formula; symmetry; theory; binding energy of chains [meV/Å]; free chain's energy above the lowest solid [meV/Å]
germanium diselenide (GeSe2); Ibam; rev-vdW-DF2; 130; 165.4
antimony monoiodide (SbI); C2/m; optB86b-vdW; 298; 358